DFT results

Q: What does Boltzmann equation in r2SCAN give for galenobismutite (Bi2PbS4)?
A: The mean phonon Γ/ω at 300 K (r2SCAN BTE) is 11.00 %.

Q: What does r²SCAN give for the (011) surface of ZrSi2O6 (C2/c)?
A: The surface energy σ is 1.42 J/m^2.

Q: What does r²SCAN give for a (01-12)-oriented surface of AlO3Sc (#148)?
A: The valence band maximum below the vacuum level is 5.74 eV.

Q: What does phonons alone in PBEsol, at 300 K give for C2NbTa (#166)?
A: The electronic mean free path ℓ at T = 300 K is 4.6 nm.

Task: estimate the r²SCAN result for O4Y2 (#12).
Answer: κ_ph,a (300 K, r2SCAN BTE) 18.05 W/m-K, κ_L along b at 300 K (r2SCAN, phonon BTE) 18.31 W/m-K, lattice thermal conductivity along the c axis at 300 K (BTE, r2SCAN) 15.83 W/m-K, thermal-conductivity-weighted median phonon mean free path at 300 K from r2SCAN BTE calculations 42.1 nm, directionally averaged lattice thermal conductivity κ_l at 300 K for a monoisotopic composition (Peierls–Boltzmann equation, r2SCAN) 17.49 W/m-K and four-phonon scattering rate of heat-carrying phonons normalized to their total rate at 300 K (Boltzmann equation, r2SCAN functional) 3.6 %

Task: estimate the HSE06 result for O9Sr3W2 (#15).
Answer: total magnetic moment per atom 0.00 μ_B/atom

Task: estimate the G0W0@r2SCAN result for Cu4Ni3Zn (#12).
Answer: τ_e at 2 eV (G₀W₀) 6.9 fs, hot-electron inelastic mean free path at 2 eV calculated with G0W0 7.9 nm, hot-electron inelastic mean free path at 5 eV calculated with G0W0 1.8 nm, G0W0 quasiparticle lifetime of holes 2 eV below the Fermi level 2.8 fs and hole IMFP at 2 eV (G0W0) 0.3 nm

Q: What does Boltzmann equation in r2SCAN+U give for Cu3Ge5K2O14 (#2) (remark: without scattering by spins)?
A: The lattice thermal conductivity anisotropy κ_max/κ_min at 300 K (r2SCAN+U, BTE) is 2.46, the lattice thermal conductivity along the least conductive direction at 300 K (r2SCAN+U) is 1.27 W/m-K and the average lattice thermal conductivity at 300 K from the Boltzmann transport equation with r2SCAN+U is 2.26 W/m-K.

Q: What does AMSET (on r2SCAN's bands) give for Bi3InS6 (R3m)?
A: The μ_n (photodiode) is 73.1 cm²/Vs and the hole mobility in the photodiode is 20.2 cm²/Vs.

Task: estimate the r²SCAN result for InGaSeS2 (Cmc21).
Answer: ε_elec from r2SCAN 6.45

Task: estimate the the Boltzmann equation for a metal (r2SCAN, scaled by Ziman's formula, with PBEsol's spin-orbit correction) result for Zr4AuIn3 (P4/mmm).
Answer: phonon-limited resistivity at 77 K from the Ziman formula (r2SCAN, including any spin-orbit correction) 4.95 μΩ·cm

Task: estimate the r²SCAN result for AlNi6Zn5 (#10).
Answer: heat of formation -0.32 eV per atom